| compound | symmetry | case | functional | lowest zone-centre optic mode frequency (negative when imaginary) [cm^-1] |
|---|---|---|---|---|
| PtAu4 | I4/m | -0.75% biaxial strain in the (100) plane | EAM (force field) | 76.54 |
| LiRuF6 | P312 | +2.4% biaxial strain in the (0001) plane | PBEsol | 112.0 |
| C54 titanium digermanide | Fddd | uniaxially strained by -1.5% along [001] | LDA | 91.31 |
| Co1 Ru1 Si3 V1 | R3m | 6 GPa | SevenNet-l3i5 (machine-learned potential) | 73.62 |